Calculated properties

## Ge2 S5 Sc2, Cl_S defect (next to 3 Sc) in a sheet, 1 out of 20
PBEsol results
remark: doubtful
work function: 4.72 eV

## Pd, (111) film, about 11 Å thick, with Au for the outermost Pd
LDA results
work function: 5.61 eV

## W3Mo2 (C2/m), (100) surface, 3.5 Å film
PBE results
work function: 3.75 eV

## NiAs-type ZrTe(11-20), 5.5 Å thin film
LDA results
work function: 3.74 eV